DFT results

- CH3 adsorbed on a bare TiN(100) slab, adsorbed as the whole molecule, 0.86 per square nanometre: r2SCAN+rVV10 net atoms-in-molecules (Bader) charge on the adsorbate -0.55 e, ΔWF on adsorption 0.46 eV, absolute Hirshfeld spin moment of the adsorbate 0.00 Bohr magnetons
- SiHCl3(ads) on clean Ru(0001), adsorbed as the whole molecule, 0.99 per square nanometre: r2SCAN+rVV10 (remark: at best metastable, as a reacted form is lower in r2SCAN+rVV10) net atoms-in-molecules (Bader) charge on the adsorbate -0.02 e, ΔWF on adsorption -1.31 eV
- OH on Ir(111) with one fcc-hollow O per four surface Ir atoms in a (2×2) arrangement, adsorbed as the whole molecule, 0.98 per square nanometre: r2SCAN+rVV10 net atoms-in-molecules (Bader) charge on the adsorbate -0.40 e, ΔWF on adsorption 0.04 eV, absolute Hirshfeld spin moment of the adsorbate 0.00 Bohr magnetons
- AlMe3 adsorbate on Ge(100)-(2×1) with every dimer atom carrying one H, adsorbed as the whole molecule, 0.78 per square nanometre: r2SCAN+rVV10 net atoms-in-molecules (Bader) charge on the adsorbate -0.01 e, adsorption-induced vacuum level shift 0.25 eV
- CoCl adsorbed on Cl-precovered (8.1 nm⁻²) Si-terminated CoSi2(111), lateral cell area: 1.12 nm²: rev-vdW-DF2 (remark: the layer rearranges into a higher form than its reference, and a lower one may exist) net QTAIM charge on the adsorbate -0.37 e, adsorption-induced work function shift Δφ -0.25 eV, largest harmonic frequency of the adsorbed species 406 cm-1
- Ta(NtBu)(NEt2)3 adsorbed on hydroxylated bixbyite Y2O3(111), with 3.1 bridging OH per nm², adsorbed as the whole molecule, 0.52 per square nanometre: r2SCAN+rVV10 net atoms-in-molecules (Bader) charge on the adsorbate -0.07 e, adsorption-induced vacuum level shift -0.15 eV
- SiBr4 precursor or reactant on a fluorinated α-Al2O3(0001) surface with 15.3 bridging fluorine atoms per nm², adsorbed as the whole molecule, 0.73 per square nanometre: r2SCAN+rVV10 net atoms-in-molecules (Bader) charge on the adsorbate 0.03 e, adsorption-induced vacuum level shift 0.01 eV
- CHCHCHCHC adsorbed on Mo(321): rev-vdW-DF2 net QTAIM charge on the adsorbate -2.03 e, ΔΦ (after minus before adsorption) at one adsorbate per 1.11 nm² -0.26 eV, largest harmonic frequency of the adsorbed species 3043 cm-1
- adsorbed RhCl(PF3)2 on Rh(111) with preadsorbed CH3 at 6.4 per nm², lateral cell area: 1.57 nm²: rev-vdW-DF2 net QTAIM charge on the adsorbate -0.47 e, adsorption-induced work function shift Δφ 0.68 eV, largest harmonic frequency of the adsorbed species 829 cm-1
- trimethyl(pyrrolidino)silane adsorbed on amorphous SiO2 with 2.1 OSiMe3 and 2.1 OH per nm², adsorbed as the whole molecule, 0.69 per square nanometre: r2SCAN+rVV10 (remark: one small patch, and a learned potential made the glass; the surface is metastable, as it has a lower form) net atoms-in-molecules (Bader) charge on the adsorbate 0.01 e, adsorption-induced vacuum level shift 0.16 eV
- atomic Br adsorbed on fluorinated monoclinic HfO2(-111), with 18.3 F per nm², adsorbate density 0.76 nm^-2: r2SCAN+rVV10 (remark: the surface is metastable, as it has a lower form; a bond of the surface opens) net atoms-in-molecules (Bader) charge on the adsorbate 0.04 e, adsorption-induced vacuum level shift -0.06 eV, absolute Hirshfeld spin moment of the adsorbate 0.88 Bohr magnetons
- N2O(ads) on clean Co(0001), adsorbed as the whole molecule, 1.19 per square nanometre: r2SCAN+rVV10 (remark: at best metastable, as a reacted form is lower in r2SCAN+rVV10) net atoms-in-molecules (Bader) charge on the adsorbate -1.28 e, ΔWF on adsorption 0.39 eV, absolute Hirshfeld spin moment of the adsorbate 0.13 Bohr magnetons
- hexafluoroacetylacetone (enol) adsorbed on bare Cu(111), coverage 1.14 per nm², intact: r2SCAN+rVV10 net atoms-in-molecules (Bader) charge on the adsorbate -1.01 e, ΔWF on adsorption 0.26 eV
- adsorbed CH3N on Si-terminated C54-TiSi2(111): rev-vdW-DF2 net QTAIM charge on the adsorbate -1.48 e, ΔΦ (after minus before adsorption) at one adsorbate per 1.36 nm² -0.29 eV, largest harmonic frequency of the adsorbed species 2999 cm-1
- P2 adsorbate on RuAl(100), Al-terminated: rev-vdW-DF2 net QTAIM charge on the adsorbate -2.19 e, ΔΦ (after minus before adsorption) at one adsorbate per 1.07 nm² 0.81 eV, largest harmonic frequency of the adsorbed species 411 cm-1
- Cr(CO)6 on a β-Si3N4(0001) substrate with NH2 and NH areal densities of 6.0 and 6.0 nm⁻², respectively, adsorbed as the whole molecule, 0.67 per square nanometre: r2SCAN+rVV10 net atoms-in-molecules (Bader) charge on the adsorbate -0.03 e, adsorption-induced vacuum level shift 0.12 eV
- CH(ads) on Si-terminated MoSi2(112), tetragonal phase: rev-vdW-DF2 (remark: the surface itself rearranges) net QTAIM charge on the adsorbate -1.67 e, ΔΦ (after minus before adsorption) at one adsorbate per 1.24 nm² -0.13 eV, largest harmonic frequency of the adsorbed species 3055 cm-1
- ZrCl4 adsorbed on Si(100)-(2×1), with one F on each dimer atom, coverage 0.85 per nm², intact: r2SCAN+rVV10 (remark: at best metastable, as a reacted form is lower in r2SCAN+rVV10) net atoms-in-molecules (Bader) charge on the adsorbate 0.07 e, adsorption-induced vacuum level shift 0.04 eV
- N(CH3)2 adsorbed on Co/Si-terminated CoSi(100): rev-vdW-DF2 net QTAIM charge on the adsorbate -0.64 e, ΔΦ (after minus before adsorption) at one adsorbate per 1.17 nm² -0.51 eV, largest harmonic frequency of the adsorbed species 3024 cm-1
- CH3(ads) on clean W(110), adsorbed as the whole molecule, 0.88 per square nanometre: r2SCAN+rVV10 net atoms-in-molecules (Bader) charge on the adsorbate -0.55 e, ΔWF on adsorption -0.34 eV, absolute Hirshfeld spin moment of the adsorbate 0.00 Bohr magnetons
- Si(OEt)4 adsorbed on a free monolayer of MoS2, adsorbed as the whole molecule, 0.72 per square nanometre: r2SCAN+rVV10 net atoms-in-molecules (Bader) charge on the adsorbate -0.01 e, adsorption-induced vacuum level shift -0.52 eV
- Hf(OMe)4 adsorbed on bare α-MoO3(010), adsorbed as the whole molecule, 0.77 per square nanometre: r2SCAN+rVV10 net atoms-in-molecules (Bader) charge on the adsorbate 0.08 e, adsorption-induced vacuum level shift -0.49 eV
- CHC on the Hf/N-terminated (100) surface of HfN: rev-vdW-DF2 (remark: the program warned about an electronic state) net QTAIM charge on the adsorbate -1.06 e, ΔΦ (after minus before adsorption) at one adsorbate per 1.03 nm² 0.43 eV, largest harmonic frequency of the adsorbed species 3107 cm-1
- PF2 adsorbed on Si-terminated MnP-type RhSi(011) (axes b < a < c): rev-vdW-DF2 net QTAIM charge on the adsorbate 0.04 e, ΔΦ (after minus before adsorption) at one adsorbate per 1.58 nm² 0.08 eV, largest harmonic frequency of the adsorbed species 790 cm-1
- WCl6 adsorbed on the W-precovered (18.5 nm⁻²), Si-terminated (112) surface of tetragonal WSi2, lateral cell area: 1.24 nm²: rev-vdW-DF2 (remark: an adsorbed state may be short-lived; it may split as it lands; the layer is metastable) net QTAIM charge on the adsorbate -1.55 e, adsorption-induced work function shift Δφ 1.03 eV, largest harmonic frequency of the adsorbed species 351 cm-1
- O2 adsorbed on Ru/Si-terminated CsCl-type RuSi(110) precovered with 13.4 O per nm², lateral cell area: 0.97 nm²: rev-vdW-DF2 (remark: the surface itself rearranges; the layer rearranges into a higher form than its reference, and a lower one may exist; an adsorbed state may be short-lived; it may split as it lands; the layer has a lower arrangement that the search missed; may include a further rebuilding of the surface) net QTAIM charge on the adsorbate -1.56 e, adsorption-induced work function shift Δφ 0.18 eV, largest harmonic frequency of the adsorbed species 821 cm-1
- W(NtBu)2(NMe2)2 adsorbed on hydroxylated anatase TiO2(001), with 4.7 terminal OH per nm², adsorbed as the whole molecule, 0.39 per square nanometre: r2SCAN+rVV10 (remark: the real surface's reconstruction is left out) net atoms-in-molecules (Bader) charge on the adsorbate 0.28 e, adsorption-induced vacuum level shift -0.72 eV
- SiI2CH2CHCH2 adsorbed on Ni-terminated δ-Ni2Si(100) (axes b < a < c): rev-vdW-DF2 net QTAIM charge on the adsorbate -0.04 e, ΔΦ (after minus before adsorption) at one adsorbate per 1.05 nm² -0.21 eV, largest harmonic frequency of the adsorbed species 3092 cm-1
- AlBrI3 adsorbate on γ-phase TiAl(110) with Al termination: rev-vdW-DF2 net QTAIM charge on the adsorbate -1.96 e, ΔΦ (after minus before adsorption) at one adsorbate per 1.37 nm² 0.03 eV, largest harmonic frequency of the adsorbed species 322 cm-1
- NH3 on 2×1-reconstructed Si0.5Ge0.5(100) with both atoms of each dimer capped by one Cl, adsorbed as the whole molecule, 0.82 per square nanometre: r2SCAN+rVV10 (remark: one random arrangement of the alloy) net atoms-in-molecules (Bader) charge on the adsorbate 0.00 e, adsorption-induced vacuum level shift -0.33 eV
- CH3CH2CH2C adsorbate on Mo3Si(110), Si-terminated: rev-vdW-DF2 net QTAIM charge on the adsorbate -1.12 e, ΔΦ (after minus before adsorption) at one adsorbate per 1.35 nm² -0.18 eV, largest harmonic frequency of the adsorbed species 2999 cm-1
- iPrOH adsorbed on bare Ti(0001), adsorbed as the whole molecule, 0.84 per square nanometre: r2SCAN+rVV10 (remark: the slab's magnetism is unchecked; the slab's magnetism is probably much exaggerated; at best metastable, as a reacted form is lower in r2SCAN+rVV10; some Bader basins are ill defined) net atoms-in-molecules (Bader) charge on the adsorbate -0.14 e